Computed values

When La₈PSe₄S₃ (space group No. 166) is calculated with r²SCAN+rVV10, the reflectance dip wavelength is 550 nm and the reflectance at the dip is 11 %. When intermetallic Ta₃Zn (space group No. 123) is calculated with r2SCAN, the reflectance dip wavelength is 440 nm and the reflectance at the dip is 51 %. When intermetallic Cr₂RhIr (space group No. 65) is calculated with r2SCAN, the reflectance dip wavelength is 440 nm and the reflectance at the dip is 56 %. We ran r2SCAN on AuGe₅Se₄ (space group No. 139) and found that its reflectance dip wavelength is 450 nm and its reflectance at the dip is 68 %.